First-principles data

When a missing lanthanum atom (v_La) in A-lanthanum oxide (charge 0, spin 1/2, about C1 symmetry, nucleus: La with 8 O at 2.32 to 2.91 Å, 2.84 Å from the atom with the most spin) is calculated with PBEsol on HSE06 geometries (remark: a lower, rearranged state exists; the state is in doubt; the isotropic part lacks core polarization), the ¹³⁹La isotropic hyperfine coupling constant is -11.2 MHz and the ¹³⁹La dipolar hyperfine term A_dip (A∥ = A_iso + 2A_dip) is -1.26 MHz.